Calculated properties

β-Si3N4 (P63/m), Ti on Si's site next to interstitial H, charge -1, Cs symmetry, local vibrational mode: the 3rd highest of 8 by r2SCAN meta-GGA → harmonic ¹⁴N → ¹⁵N isotope shift for an N atom 2.12 Å from the defect H atom -1.7 1/cm
monoclinic HfO2, vacancy–Sn defect pair (V_O–Sn_Hf), charge +1, spin 1/2, on the O site with 3 Hf at a mean 2.08 Å, about C1 symmetry, nucleus: O with 3 Hf at 2.12 to 2.23 Å and 1 Sn at 2.27 Å, 2.27 Å from the atom with the most spin by HSE06 hybrid DFT (remark: this charge is never the stable one) → ¹⁷O A_iso -38.4 MHz, ¹⁷O anisotropic HFCC A_aniso (A∥ = A_iso + 2A_aniso) -6.91 MHz, electric quadrupole interaction constant eQV_zz/h of O-17 -1.96 MHz, EFG asymmetry parameter η 0.28, net spin within the atom's Voronoi cell 0.053 electrons, s-orbital spin population in the atom's PAW sphere 0.004 electrons
alpha-quartz SiO2 (P3221), interstitial Cu, net spin 1 μB at charge +2 and 0 μB at charge +1, in a metastable form at charge +1 by HSE06 hybrid DFT → offset ΔQ of the potential energy curve minima for charge states +2 and +1 3.96 amu^½ Å, peak atomic displacement for the +2/+1 charge-state pair 0.40 angstrom
amorphous Ta2O5 with 4.7 OH per nm², reaction O-H* + MoO2(acac)2 → O-MoO2(acac)* + Hacac (MoO2(acac)2 = bis(acetylacetonato)dioxomolybdenum), 1.27 nm² cell, gas at 10 Pa by transition-state theory on r2SCAN+rVV10 (remark: this method missed its lab check on sticking probabilities; a higher saddle may lie on the way; a lower path may exist; one patch of a glass that a learned potential made; the slab has a lower form) → base-10 logarithm of the per-site net rate in s⁻¹ at 150 °C, assuming no competing reactions 4.2, base-10 logarithm of the per-site net rate in s⁻¹ at 250 °C, assuming no competing reactions 4.1, base-10 logarithm of the per-site net rate in s⁻¹ at 350 °C, assuming no competing reactions 4.1, base-10 logarithm of the per-site net rate in s⁻¹ at 450 °C, assuming no competing reactions 4.0
clean RuAl(110) surface, C atom (bonded to 2 H and C, and to 2 Ru of the surface; one of 2 alike) of intact adsorbed (2,4-dimethylpentadienyl)(ethylcyclopentadienyl)ruthenium, 1.00 nm⁻² coverage by RPBE ΔSCF on r2SCAN+rVV10 geometries (remark: not checked against measurements; partly dissociated, with a bond stretched by over 18%) → core-level C 1s binding-energy shift (relative to C bonded to 2 H, C and Ru in gaseous Ru(EtCp)(dmpd), after adding the adsorbate-free surface's work function) -0.21 eV
dissociative attachment process e + TiHF3 → H⁻ + TiF3 in the gas phase by ωB97M-V//ωB97X-D3(BJ) (remark: not checked against measurements) → thermochemical threshold at 0 K 1.55 eV
4H-SiC, N–N defect pair (N_i–N_C), 4H polytype, charge +1, spin 1/2, on the quasi-cubic site of C, about Cs symmetry, nucleus: C with 4 Si at 1.85 to 1.89 Å, 2.77 Å from the atom with the most spin, mean of 2 alike by PBEsol on HSE06 geometries → isotropic ¹³C hyperfine coupling constant 14.5 MHz, ¹³C anisotropic hyperfine parameter b (A∥ = a + 2b) 2.94 MHz, net spin within the atom's Voronoi cell 0.028 electrons
the aqueous cleavage of the Si-Si bond of Si(SiH3)(OH)2-SiH3 (a cluster model of silicon) by H3PO4, 3 further explicit waters, etchant at 1 mol/L, direct path with no adduct by LC-ωPBE-D3(BJ)/SMD//B3LYP-D4 (remark: this method missed its lab check) → activation free energy at 25 °C (largest rise from the reactants or any earlier minimum) 106.9 kJ/mol, lg(k/s⁻¹) per bond from Eyring theory at 25 °C and c(etchant) = 1 mol/L -5.9
6R-CaGe2 (R-3m), r2SCAN structure by HSE06 + Boltzmann transport with a constant mean free path (remark: the same calculation in r2SCAN missed its lab check; the mean Hall coefficient's sign depends on the scattering that is assumed) → ordinary Hall effect (OHE) coefficient in a weak a-axis magnetic field at 295 K (negative for electrons) -63.2 ×10⁻¹⁰ m³/C, low-field ordinary Hall coeff. (295 K, B ∥ c, n-type negative) -79.9 ×10⁻¹⁰ m³/C, directional mean of the ordinary Hall coefficient for ωcτ ≪ 1 at 295 K (RH < 0 for electrons) -68.8 ×10⁻¹⁰ m³/C
Cu3Au-type NaPb3 by r2SCAN meta-GGA → a 4.895 angstrom; vs experimental value: a = 4.884 Å (AuCu3 I type (L1_2))
polar o-phase of HfO2 (Pca2_1) with Si substituting 3.12% of the cations and 3.12% of the O sites left vacant without charge compensation, zero stress, one Hf31SiO62 SQS supercell, coherent switching path through the t-phase by r2SCAN+rVV10 (remark: the tetragonal structure is distorted) → mean anion–cation relative displacement 0.560 angstrom, effective charge per anion over the polarization reversal path -1.93 e
Si, N–Bi defect pair (N_i–Bi_Si), charge +2, Cs symmetry, local vibrational mode: the 3rd highest of 3, mostly of atoms other than the defect's N by PBEsol at r2SCAN's lattice → vibrational wavenumber in the harmonic approximation using a cell with 64 sites and a single k point 535 1/cm
a free-standing (011) film of 8 cation layers cut from polar orthorhombic (Pca21) Hf0.5Zr0.5O2, polar axis c, Hf and Zr in alternate planes, with 1 × (OH⁻ added on the positive face and H⁺ added on the negative face) per 37 Å² cell by r2SCAN+rVV10 (remark: not checked against measurements) → γ_surf (mean of both faces, relative to the crystal and free H2O at 0 K) 1.40 J m⁻², formation energy relative to monoclinic P21/c bulk and gas-phase H2O at 0 K 446.7 meV per cation, energy of the parent bulk crystal relative to the bulk monoclinic (P21/c) phase 38.7 meV per cation
an isolated pair of neutral Sc and Tl atoms, lowest electronic state found, head-on collision, by centre-of-mass energy by scalar-relativistic MP2 (remark: not checked against measurements; lacks spin-orbit coupling, which matters here) → distance of closest approach at 1 eV 2.262 angstrom, distance of closest approach at 10 eV 1.758 angstrom, distance of closest approach at 30 eV 1.471 angstrom, distance of closest approach at 100 eV 1.150 angstrom
amorphous InGaZnO4 with a low mass density of 5.24 g cm⁻³, O atom (bonded to 1 In, 1 Ga and 1 Zn; 2.50 Å from the defect) at interstitial H (charge +1; as a hydroxyl; nearest metals Ga at 2.4 Å, Zn at 2.5 Å, In at 2.9 Å, Zn at 2.9 Å and Zn at 3.0 Å) by LAK on r2SCAN geometries (remark: such values missed their lab check; a learned potential made the glass; includes a lasting rearrangement of the glass) → oxygen-17 quadrupolar coupling C_Q 4.55 MHz
additional molybdenum atom in the amorphous Ta36Si14N50 matrix, initial guess: largest voids, structure relaxed, mean across sites by PBEsol on r2SCAN geometries (remark: not checked against measurements; a learned potential made the glass; the glass settled further at some sites) → dissolution energy relative to bulk Mo 0.27 eV
the reaction SiH4* → SiH3* + H* on W(110) by rev-vdW-DF2 (remark: not checked against measurements) → ΔE_rxn (species adsorbed separately) -0.36 eV
adsorbed ZrCl4 on the Si0.5Ge0.5(100)-2×1 surface with singly Cl-terminated dimers (one Cl per dimer atom), adsorbed as the whole molecule, 0.82 per square nanometre by r2SCAN+rVV10 (remark: one random arrangement of the alloy) → net Bader charge of the adsorbate 0.00 e, vacuum level shift upon adsorption 0.23 eV
W on Ga's site with added H near the interface of amorphous Al2O3 on amorphous InGaZnO4, 0.5 Å into the amorphous InGaZnO4 from interface 1 by r2SCAN meta-GGA (remark: one site in one model; includes a wider rearrangement of the stack; the passivant doesn't stay bonded at the defect; not checked against measurements) → E_reaction (passivation, H2 reservoir) at EF = E_midgap of amorphous InGaZnO4, negative for exothermic -0.72 eV
isolated neutral Al–Ta diatomic system, lowest-energy spin-unrestricted solution found by scalar-relativistic Hartree-Fock (remark: unlike r2SCAN's) → Nα − Nβ at R = 0.9 Å 4, Nα − Nβ at R = 1 Å 6, Nα − Nβ at R = 1.1 Å 4, Nα − Nβ at R = 1.8 Å 6, Nα − Nβ at R = 2 Å 6
RhCl(CO)(ads) → RhCl(ads) + CO(ads) on mixed-terminated (Al/Rh) RhAl(110) by rev-vdW-DF2 (remark: this method missed its lab check) → reaction barrier measured from the adsorbed reactant 0.88 eV
gas-phase dissociative electron attachment e⁻ + RhMe(CO)3 → Rh(CO)3 + CH3⁻ by B2GP-PLYP-D3(BJ)//ωB97X-D3(BJ) (remark: not checked against measurements) → thermochemical threshold at 0 K 2.45 eV
lone Ru adatom on the Zn-alloyed Cu(100) surface, with Zn in 25% of top-layer sites by RPBE (remark: not checked against measurements; the added element's arrangement is assumed) → minimum activation energy for surface diffusion by hopping 0.867 eV, activation barrier for atomic exchange between the adatom and the surface layer 0.564 eV
isolated Cu adatom on one Re layer pseudomorphic with Ru(0001) by transition-state theory on r2SCAN+rVV10 (remark: not checked against measurements; the added element's arrangement is assumed; only a scale, as the barrier is under 3 kT) → site-to-site jump frequency per path along the easiest direction at 400 °C 1.9e+11 s⁻¹
clean TiN(100) surface, reaction [C5H4N]* + Ru(tmm)(CO)3 → [C5H4N]Ru(tmm)(CO)2* + CO (Ru(tmm)(CO)3 = tricarbonyl(trimethylenemethane)ruthenium) at a full inhibitor layer of pyridine (bound by pyridine → C5H4N* + ½ H2; 4.5 per nm²), in-plane cell area 1.78 nm² by optB88-vdW//r2SCAN+rVV10 (remark: not checked against measurements; from a constrained structure, not a true saddle; its electronic state is in doubt) → activation barrier relative to the adsorbed state 6.84 eV
cubic BN, interstitial B (B_i), charge +1, atom: N with 4 B at 1.43 to 1.63 Å, 1.4 Å from the defect by HSE06 ΔSCF on r2SCAN geometries (remark: such values missed their lab check) → change in nitrogen 1s binding energy from its perfect-crystal value 0.91 eV
equilibrium in water between reactants [MoO2F3(H2O)]⁻ + HF and products [MoOF4(OH)]⁻ + H2O by r2SCAN-D4/SMD//B3LYP-D4 with no outer waters (remark: not checked against measurements, and ωB97M-V/SMD's mean absolute error on binding constants is 8.1 log units) → base-10 logarithm of the equilibrium constant at 25 °C -1.5
non-crystalline Ga-Zn oxide of metal composition Ga:Zn = 1:1, O atom (bonded to 3 Ga at 1.86 to 1.89 Å), melt-quench model no. 1, without defects by r2SCAN meta-GGA (remark: such values missed their lab check; a learned potential made the glass) → oxygen-17 quadrupolar coupling C_Q 5.40 MHz, EFG asymmetry parameter η 0.41
GaN (P63mc) with Be on 2.08% of the Ga sites (9.2×10²⁰ cm⁻³), periodic array of neutral dopants, at the undoped r2SCAN lattice, no spin-orbit coupling by TASK on r2SCAN geometries (remark: the same calculation in HSE06 missed its lab check) → blue shift of the absorption edge 0.234 eV, m*_opt (holes) 1.44 m_0, ħω_p 0.936 eV
amorphous In-Ga-Zn oxide (In:Ga:Zn = 5:1:6), O atom (bonded to 2 In and 1 Ga; 2.29 Å from the defect) at interstitial H (charge -1; as a hydroxyl; nearest metals In at 2.6 Å, In at 2.7 Å, In at 2.7 Å, Zn at 2.8 Å and Ga at 2.9 Å) by LAK on r2SCAN geometries (remark: such values missed their lab check; a learned potential made the glass; metals trap two of the electrons, and in HSE06 such forms are almost never as stable as charge +1; includes a lasting rearrangement of the glass; the sign means little, as η is near 1) → oxygen-17 quadrupolar coupling C_Q -4.80 MHz
gas-phase reaction SiMe3(CF3) → SiMe2(CF3) + Me by a collision-limit estimate on CCSD(T)//PBE0-D3(BJ) (remark: not checked against measurements) → upper limit of log10 k∞ (k∞ in s⁻¹) at 200 °C -24.0, upper limit of log10 k∞ (k∞ in s⁻¹) at 300 °C -16.5, upper limit of log10 k∞ (k∞ in s⁻¹) at 400 °C -11.3
Ag_3 cluster on the clean TaC(100) surface, most favorable lying-down configuration by r2SCAN+rVV10 → shortest Ag-Ag bond length in the cluster 2.73 angstrom, minimum distance to surface C atoms 2.31 angstrom, Q_Bader of the cluster -0.21 e, Hirshfeld-partitioned net spin moment on the supported cluster 0.0 μ_B, adhesion energy from a single-point free-cluster reference at the supported geometry (positive if bound) 3.97 eV